Cs2Ca2BrCl5 (#139) / PET-OMat-S+D3(BJ) (machine-learned potential) / energy of formation: -2.53 eV per atom
BaCa2As2 (Cmc21), (100) surface, 4.6 Å film / WC / electron affinity: 1.46 eV
beta-ZrNCl, neutral hydrogen interstitial defect, 24-atom cell, chemical potentials of the pure elements / DFT-LDA (remark: doubtful: it includes the strain energy of another functional's geometry) / defect formation energy: 0.94 eV
PdNiSi (#189), germanium replacing silicon (next to 3 Ni and 6 Pd), doped with 16.7% germanium / WC / density of states within about 0.4 eV of the Fermi level: 0.281 states/eV per atom
ZrTiN2 (#166), tungsten replacing zirconium, doped with 25% tungsten / GGA-PBEsol / lattice constant a: 3.078 Å / lattice constant c: 30.19 Å / mean distance from the doped site to its 6 nearest neighbours: 2.158 Å / change in volume per atom: -2.356 %
Ru3MnO8 (#12), neutral hydrogen interstitial defect, supercell size: 24 atoms / BLYP / density of states within about 0.4 eV of the Fermi level: 0.568 states/eV per atom / spin polarisation near the Fermi level: 6.27 % / net spin moment of the cell: 3.589 μB / largest spin moment on one atom: 2.519 μB
Mg2SnSiN4 (#82), (100) facet, 4.7 Å thick film / DFT-LDA / electron affinity: 4.15 eV
Cd2P3I (#15), (001) facet, 11.1 Å thick film / GGA-PBEsol / ionization potential: 4.99 eV
C54 TiGe2 (#70), (001) facet, 11.0 Å thick film / r²SCAN (remark: doubtful: it includes the strain energy of another functional's geometry) / surface energy: 1.68 J/m²
Ga2AlP2As (#156), (11-20) facet, 7.8 Å thick film / RPBE (remark: doubtful: it includes the strain energy of another functional's geometry) / surface energy: 0.62 J/m²
ScGaN2 (#59) / DFT-LDA / computed band gap: 1.39 eV
HfSn2SiO8 (#12), aluminum replacing tin, on 1 of 6 sublattice sites / MACE-MPA-0 (machine-learned potential) / substitution energy: -2.55 eV
body-centered cubic W, substitutional niobium atom, on 1 of 32 sublattice sites / PET-OMat-S (machine-learned potential) / substitution energy: -0.29 eV
C49 HfSi2 (#63), zirconium replacing hafnium, doped with 10% zirconium / DFT-LDA / density of states within about 0.4 eV of the Fermi level: 0.246 states/eV per atom
PbSi2Ge3 (#44), (010) facet, 6.1 Å thick film / GGA-PBEsol / mean distance to the nearest neighbour: 2.474 Å / distance between the film's outermost nuclei: 5.128 Å / shortest distance between two atoms: 2.368 Å
wurtzite MgTe (P63mc), (10-10) surface, 7.9 Å film / HSE06@PBE / computed smallest direct gap: 3.297 eV [expt.: bulk MgTe (β, wurtzite, P63mc): band gap = 3.49 eV (direct)]